Calculated properties

compound, case, functional, remark, ¹¹⁵In C_Q [MHz]
amorphous In-Zn oxide (In:Zn = 1:3), "In atom (bonded to 5 O at 2.06 to 2.19 Å), defect-free, quenched sample 7", r2SCAN with semicore states, "such values missed their lab check, which had only other elements; a learned potential made the glass", 193
amorphous In-Ga-Zn oxide (In:Ga:Zn = 3:2:1), "In atom (bonded to 6 O at 2.11 to 2.39 Å), defect-free, quenched sample 8", r2SCAN with semicore states, "such values missed their lab check, which had only other elements; a learned potential made the glass", 274